Calculated properties

With PBEsol, we obtain for Sc4Ag2PdAl (R-3m) (remark: without LO-TO splitting) a highest Γ-point phonon frequency of 282 1/cm.
With BLYP, we obtain for intermetallic Ag2Cu7 (P-31m) (on the lattice of Ni2Cu7) a density of states within about 0.2 eV of the Fermi energy of 0.248 states/eV per atom.
With r2SCAN, we obtain for the tantalum cobalt boride TaCo2B (P2_1/c) a formation energy from the elements of -0.41 eV/atom.
With r2SCAN, we obtain for intermetallic ScNiGa (P-62m) (+3% uniaxial strain along [1-100]) (remark: doubtful) an E_strained − E_unstrained of 5.138 meV per atom.
With rev-vdW-DF2, we obtain for the zirconium platinum selenide ZrPt2Se6 (C2/m) (-1.2% biaxial strain in the (001) plane) an E_strained − E_unstrained of 1.582 meV per atom and a mean in-plane normal stress in the tension-positive convention of -0.920 GPa.
Calculations on KCdFBrCl (Pm) (Pm order with 43% unlike pairs) with AM05 yield a computed band gap of 3.59 eV.
With TASK, we obtain for the lanthanum gallium nitride LaGaN2 (P3_121) (-3.6% uniaxial strain along [0001]) an electron effective mass m* of 1.12 m₀.
Calculations on intermetallic Co8RuIr (P3m1) with PBEsol yield a volume of 11.2 Å³ per atom.